[r²SCAN] NbCr₇ (space group C2/m): electronic DOS in a window of about ±0.4 eV centered on the Fermi energy = 0.601 states/eV per atom
[MS0] Ba₂RuIrGa₆ (space group Fm3̄m), Hg dopant on a Ga site, substituted fraction x = 1/24: electronic DOS in a window of about ±0.4 eV centered on the Fermi energy = 0.387 states/eV per atom
[r²SCAN+rVV10] Sc₆BSe₅ (space group C2/m): electronic DOS in a window of about ±0.4 eV centered on the Fermi energy = 0.424 states/eV per atom
[r²SCAN] MgIrLiZn (space group F222): electronic DOS in a window of about ±0.4 eV centered on the Fermi energy = 0.302 states/eV per atom
[r²SCAN] scandium disilicide (space group C2/c), Lu dopant on a Sc site, substituted fraction x = 1/16: electronic DOS in a window of about ±0.4 eV centered on the Fermi energy = 0.379 states/eV per atom
[r²SCAN+D3(BJ)-ATM] Nb₃Ru₇Ir₂ (space group P4̄m2), neutral Ru vacancy defect (site 4 of 4), 48-atom simulation cell: electronic DOS in a window of about ±0.4 eV centered on the Fermi energy = 0.929 states/eV per atom
[v2-sregTM] Ta₂MoPt₅ (space group Cmmm): electronic DOS in a window of about ±0.4 eV centered on the Fermi energy = 0.580 states/eV per atom
[r²SCAN] Ti₃ZnN (space group Cmcm), C dopant on a N site, substituted fraction x = 1/6: electronic DOS in a window of about ±0.4 eV centered on the Fermi energy = 0.655 states/eV per atom
[vdW-DF] Zr2RhPt3Si4 (space group P-4m2), neutral Rh vacancy, 40-atom cell: electronic DOS in a window of about ±0.4 eV centered on the Fermi energy = 0.306 states/eV per atom
[r²SCAN+SOC] TaReSi (space group P31m), Ti dopant on a Ta site, substituted fraction x = 1/9: electronic DOS in a window of about ±0.4 eV centered on the Fermi energy = 0.523 states/eV per atom
[LDA] Y₂IrRh (space group Fm3̄m), Pd dopant on an Ir site, substituted fraction x = 1/8: electronic DOS in a window of about ±0.4 eV centered on the Fermi energy = 0.437 states/eV per atom
[r²SCAN] Mn₂CuGe (space group P4/mmm), neutral Cu antisite on the Mn site, 32-atom simulation cell: electronic DOS in a window of about ±0.4 eV centered on the Fermi energy = 0.618 states/eV per atom, spin polarisation near the Fermi level = -29.13 %, total spin moment m_s of the cell = 50.17 μ_B, largest atomic spin magnetic moment = 3.677 μ_B
[HSE] Sc5InAl2 (space group I4/mcm): electronic DOS in a window of about ±0.4 eV centered on the Fermi energy = 0.660 states/eV per atom
[HSE] MoNiAs (space group P6̄2m), Pb dopant on an As site (3-fold site), substituted fraction x = 1/9: electronic DOS in a window of about ±0.4 eV centered on the Fermi energy = 0.486 states/eV per atom
[GGA-PBEsol] Mn8N (space group Fm-3m), C substituting for N, 1 in 4 (remark: doubtful): electronic DOS in a window of about ±0.4 eV centered on the Fermi energy = 1.047 states/eV per atom, spin polarisation near the Fermi level = -12.72 %, total spin moment m_s of the cell = 1.451 μ_B, largest atomic spin magnetic moment = 2.034 μ_B
[HSE] Chevrel-phase NaMo₆Se₈, neutral Se vacancy defect (next to 4 Mo), 30-atom simulation cell (remark: doubtful: the average over energy may be far from the value at the Fermi level itself, and can even change the other way): electronic DOS in a window of about ±0.4 eV centered on the Fermi energy = 0.220 states/eV per atom
[OFR2] 2Ha-tantalum diselenide: electronic DOS in a window of about ±0.4 eV centered on the Fermi energy = 0.656 states/eV per atom
[HSEsol] Zr₂V₃Cr (space group R3̄m), Ti dopant on a vanadium site, substituted fraction x = 1/12: electronic DOS in a window of about ±0.4 eV centered on the Fermi energy = 0.762 states/eV per atom
[GGA-PBEsol] CoPd₂Cu₃Sn₂ (space group Pmmm): electronic DOS in a window of about ±0.4 eV centered on the Fermi energy = 0.633 states/eV per atom, mixing energy relative to Co₃Cu₃Sn₂ and Pd₃Cu₃Sn₂ in the Pmmm structure = 26.73 meV/atom
[r²SCAN] Ti₅Al₂C₃ MAX phase, Ge dopant on an Al site, substituted fraction x = 1/8: electronic DOS in a window of about ±0.4 eV centered on the Fermi energy = 0.315 states/eV per atom
[r²SCAN] CoPtPdNi (space group I4̄m2), neutral Co vacancy defect, 32-atom simulation cell: electronic DOS in a window of about ±0.4 eV centered on the Fermi energy = 0.851 states/eV per atom, spin polarisation near the Fermi level = -62.56 %, total spin moment m_s of the cell = 28.33 μ_B, largest atomic spin magnetic moment = 2.212 μ_B
[SCAN] Ta3NbW8 (space group P3m1), neutral W vacancy (site 2 of 8), 36-atom cell: electronic DOS in a window of about ±0.4 eV centered on the Fermi energy = 0.577 states/eV per atom
[vdW-DF2] CrSnO₂ (space group P6₃/mmc) (remark: doubtful): electronic DOS in a window of about ±0.4 eV centered on the Fermi energy = 0.165 states/eV per atom
[optPBE-vdW] AuCu (space group R3̄m), Ni dopant on an Au site, substituted fraction x = 1/16: electronic DOS in a window of about ±0.4 eV centered on the Fermi energy = 0.334 states/eV per atom
[TASK] barium disilicide (space group R3̄m), Ga dopant on a Si site (site 2 of 2), substituted fraction x = 1/16: electronic DOS in a window of about ±0.4 eV centered on the Fermi energy = 0.256 states/eV per atom
[r²SCAN] rock-salt zirconium mononitride (space group Fm3̄m), Ru dopant on a Zr site, Ru doping level: 3.7%: electronic DOS in a window of about ±0.4 eV centered on the Fermi energy = 0.331 states/eV per atom
[HSE] AuAg₅ (space group P6̄2m), Zn dopant on an Ag site (next to 9 Ag and 3 Au), substituted fraction x = 1/30 (remark: doubtful): electronic DOS in a window of about ±0.4 eV centered on the Fermi energy = 0.262 states/eV per atom
[GGA-PBEsol] Sr₂CaNi₇B₂ (space group C2/m), Cu dopant on a Ni site (6-fold site), substituted fraction x = 1/21: electronic DOS in a window of about ±0.4 eV centered on the Fermi energy = 0.368 states/eV per atom
[N12] LaAl₃Ge₂ (space group P6₃/mmc), neutral H at an interstitial site, 48-atom simulation cell: electronic DOS in a window of about ±0.4 eV centered on the Fermi energy = 0.449 states/eV per atom
[r²SCAN+SOC] Ta₂InSe₂S₂ (space group Cm), neutral Se antisite on the In site, 35-atom simulation cell: electronic DOS in a window of about ±0.4 eV centered on the Fermi energy = 0.413 states/eV per atom
[r²SCAN+SOC] MgV₂Ga₄ (space group I4/mmm): electronic DOS in a window of about ±0.4 eV centered on the Fermi energy = 0.500 states/eV per atom
[r²SCAN] TiNb₆Ga (space group Amm2), Zr dopant on a Ti site, substituted fraction x = 1/4: electronic DOS in a window of about ±0.4 eV centered on the Fermi energy = 0.992 states/eV per atom